{"formula": "matlockite (PbClF)", "xc": "r²SCAN", "magnetization M [μ_B/atom]": 0.0}
{"formula": "delafossite LaCuO2", "xc": "r2SCAN+rVV10", "magnetization M [μ_B/atom]": 0.0}
{"formula": "HfIrPt", "sg": "Pnma, No. 62", "xc": "r²SCAN", "magnetization M [μ_B/atom]": 0.0}
{"formula": "TcPd9As", "sg": "Pmmm, No. 47", "xc": "r²SCAN", "magnetization M [μ_B/atom]": 0.0}
{"formula": "RbAlMo2O8", "sg": "C2/m", "xc": "r²SCAN", "magnetization M [μ_B/atom]": 0.0}
{"formula": "tetragonal BaNi2As2", "sg": "I4/mmm, No. 139", "xc": "r2SCAN+rVV10", "magnetization M [μ_B/atom]": 0.0}
{"formula": "KLa2Th2Ni4", "sg": "Immm, No. 71", "xc": "r2SCAN+rVV10", "magnetization M [μ_B/atom]": 0.0}
{"formula": "ZrCuSi2", "sg": "P4/nmm, No. 129", "xc": "GGA-PBE", "magnetization M [μ_B/atom]": 0.0}
{"formula": "Cd3PCl3", "sg": "P-3m1, No. 164", "xc": "r2SCAN+rVV10", "magnetization M [μ_B/atom]": 0.0}
{"formula": "Pb3O2Se", "sg": "Cm, No. 8", "xc": "r²SCAN", "magnetization M [μ_B/atom]": 0.0}
{"formula": "Ga9Al7O24", "sg": "P1, No. 1", "xc": "r²SCAN", "magnetization M [μ_B/atom]": 0.0}
{"formula": "NaGaF4", "sg": "Cmcm, No. 63", "xc": "r²SCAN", "magnetization M [μ_B/atom]": 0.0}